Calculated properties

We ran r2SCAN on CoAl [Pm-3m] (under a constant hydrostatic pressure of 4 GPa, in tension along [100], other stresses relaxed, stress and strain counted from the hydrostatic state) (remark: run without spin, though a magnetic state lies lower at the highest stress; past the first instability in r2SCAN) and found that its tensile stress (true) at 57.5% extension is 51.8 GPa, its tensile stress (true) at 60% extension is 52.4 GPa, its tensile stress (true) at 62.5% extension is 52.7 GPa, its tensile stress (true) at 65% extension is 52.7 GPa, its tensile stress (true) at 67.5% extension is 52.4 GPa and its tensile stress (true) at 70% extension is 51.9 GPa.
When rock-salt MgO with 1 Al in place of Mg and 1 Li in place of Mg in a 16 f.u. cell (minimum-energy configuration among those sampled, fully optimized, I4/mmm symmetry, a ≤ b ≤ c in pseudocubic notation) is calculated with PBEsol (remark: the same calculation in PBEsol on the r2SCAN+rVV10 structure missed its lab check), the electronic dielectric constant along a is 3.17, the ε<sub>∞</sub> along b is 3.17 and the high-frequency relative permittivity parallel to the c axis is 3.17.
When Mg<sub>Si</sub>-C<sub>i</sub> in 4H-SiC [P6<sub>3</sub>mc] (Si k-site, spin moment 0 μB at q = +2, 1 μB at q = +1, not the ground-state structure at q = +2 but a metastable one) is calculated with HISS (remark: it has rearranged away from the named sites; the same atoms are lower as another defect; such values missed their lab check), the relaxation energy in charge state +2, from the equilibrium geometry of charge state +1 is 0.60 eV, the dimensionless Huang–Rhys coupling constant S for the defect relaxing in charge state +2 from its charge +1 geometry is 8.8, the effective phonon energy ħΩ in charge state +2, along the +2/+1 configuration coordinate is 64 meV, the relaxation energy in charge state +1, from the equilibrium geometry of charge state +2 is 0.60 eV, the dimensionless Huang–Rhys coupling constant S for the defect relaxing in charge state +1 from its charge +2 geometry is 8.9 and the effective phonon energy ħΩ in charge state +1, along the +2/+1 configuration coordinate is 62 meV.
We ran PBEsol ΔSCF on r2SCAN+rVV10 geometries on a surface Al atom (bonded to 6 Al, and to N of the adsorbate; 0.7 Å above the adsorbate-free surface's top heavy atom) beside intact adsorbed SiMe2(NMe2)2 on bare Al(111) slab (surface coverage 0.91 nm⁻²) (remark: its lab check passed, but had no case like this) and found that its BE(Al 2p3/2) relative to the Fermi edge with single-line experimental calibration is 73.15 eV and its Al 2p3/2 core-level shift with respect to the substrate line is 0.51 eV.
We ran RPBE-D3//r2SCAN+rVV10 on SiMe3Cl adsorbed on GaN(10-10), with one F on each top Ga and one H on each top N (coverage 1.01 per nm², intact) (remark: not checked against measurements; at best metastable, as a reacted form is lower in r2SCAN+rVV10) and found that its E<sub>slab</sub>+ads − E<sub>slab</sub> − E<sub>ads</sub>,free is -0.61 eV.
We ran CCSD(T)//ωB97X-D3(BJ) on the gas-phase dissociative electron attachment e⁻ + YCl2(NEt2) → YCl(NEt2)⁻ (rearranged) + Cl (remark: not checked against measurements) and found that its thermodynamic energy threshold E<sub>thr</sub> at 0 K is 4.20 eV.
When Al on In's site next to Mo on In's site in bixbyite In2O3 [Ia-3] (charge +2, spin 1/2, on the In site with 6 O at a mean 2.18 Å and the In site with 6 O at a mean 2.19 Å, about C1 symmetry, nucleus: O with 1 Mo at 1.94 Å and 3 In at 2.23 to 2.35 Å, 1.94 Å from the atom with the most spin) is calculated with PBEsol on HSE06 geometries, the ¹⁷O Fermi contact term is -6.76 MHz, the ¹⁷O dipolar hyperfine coupling T (A∥ = a<sub>iso</sub> + 2T) is -6.98 MHz, the eQV_zz/h at the ¹⁷O nucleus is 1.41 MHz and the integrated spin magnetization in the atom's Voronoi volume is 0.050 electrons.
When a parallel bilayer of CdI2-type CaCl2 sliding from AbC AbC to AbC BcA stacking (site order: bottom to top, uppercase = anion) is calculated with r2SCAN+rVV10 (remark: not checked against measurements), the interlayer binding energy (in AbC BcA stacking) is 9.99 meV/Å², the barrier to interlayer sliding from the AbC BcA stacking order is 24.01 meV per unit cell, the sliding barrier per area (out of AbC BcA stacking) is 1.669 meV/Å², the sliding barrier relative to AbC AbC stacking is 10.36 meV per unit cell and the peak interlayer shear stress (out of AbC BcA stacking) is 331 MPa.
We ran HSE06 on r2SCAN geometries on a Zn atom (bonded to 4 O at 1.90 to 2.03 Å) (the lower in coupling of 2 such) in amorphous In-Zn oxide (In:Zn = 1:3) (defect-free, quenched sample 7) (remark: such values missed their lab check; a learned potential made the glass; the sign means little, as η is near 1) and found that its ⁶⁷Zn quadrupolar coupling constant C_Q is -15.4 MHz.
We ran r2SCAN+rVV10 on the etch step (*Ge)(*Si)SiCl2 + Cl(g) → (*Ge)SiCl3 + *Si• (Cl• breaking the Si-Si back bond; once the site has reacted with 1 Cl2; Ge in place of one of the site's Si neighbours) on (2×1) Si(100) with one chlorine atom chemisorbed on each atom of the surface dimers (supercell cross-section 1.18 nm²) (remark: includes the strain of a crowded layer; other bonds change too; without the halogen atom's spin-orbit coupling) and found that its zero-point energy correction to the reaction energy relative to the separated reactants is 0.05 eV.
We ran r2SCAN+rVV10 on a surface Cu atom (bonded to O, and to O of the adsorbate; 0.5 Å below the adsorbate-free surface's top heavy atom; one of 2 alike) beside reacted 2,2,6,6-tetramethyl-3,5-heptanedione (enol) (split into C11H19O2 (on Cu) and H (on O)) on clean Cu<sub>2</sub>O(111) surface (surface coverage 0.81 nm⁻²) (remark: another termination may be more stable; the surface is metastable, as it has a lower form; includes a rearrangement of the slab; other products may be lower) and found that its copper–oxygen bond length is 1.86 angstrom and its bond length between surface Cu and adsorbate O is 1.88 angstrom.
We ran PBE0-D3(BJ)/SMD//B3LYP-D4 on the aqueous oxidation of the Ge-Si bond of GeH2(SiH3)-SiH3 (a cluster model of SiGe) by H2O2 (4 further explicit waters, etchant at 1 mol/L, multistep oxidation) (remark: this method missed its lab check; no saddle was found, so a constrained structure stands in for it) and found that its first transition-state free energy referenced to the reactants at infinite separation (silicon–oxygen bond formation, 25 °C) is 97.4 kJ mol⁻¹.